Q: What does DFT-r2SCAN give for the (110) BiInO3 surface in Pna21 (half a plane of Bi termination above half a plane of O, half a plane of Bi and 2 O)?
A: The surface energy is 0.87 J/m2.

Task: estimate the DFT-HSE06 result for a Sr vacancy (V_Sr) in Ba2SrTeO6 in R-3.
Answer: transition level above valence band (+4/+3) 0.65 eV, transition level below conduction band (+4/+3) 4.63 eV, transition level above valence band (+3/+2) 0.83 eV, transition level below conduction band (+3/+2) 4.45 eV, transition level above valence band (+2/+1) 1.20 eV and transition level below conduction band (+2/+1) 4.08 eV